Computed values

formula, space group, functional, remark, result
Ti5SiSb2, "Cmcm, #63", r²SCAN, the crystal is unstable, energy release (−ΔE) on reactive uptake of H2 1.27 eV per molecule
La3RuPb, P63/mmc, r²SCAN, -, energy release (−ΔE) on reactive uptake of H2 1.63 eV per molecule; gravimetric H2 uptake in the first step 0.56 %
MoNb5Sb2, "P42/mcm, #132", r²SCAN, the crystal is unstable, energy release (−ΔE) on reactive uptake of H2 0.48 eV per molecule